Calculations on an In dangling bond (backed by two P and one O) with Si in place of the In near the interface of Al2O3 on In-terminated InP(001) (0.4 Å into InP from interface 1 (cation-terminated top (001) face of InP, in contact with Al₂O₃)) with r²SCAN (remark: one site in one model; includes a wider rearrangement of the stack; the defect moves or rebonds away from this site; not checked against measurements) yield a passivation reaction energy (negative if exothermic) exchanging atoms with Si and tetragonal In (Fermi level at mid-gap of InP) of 0.72 eV.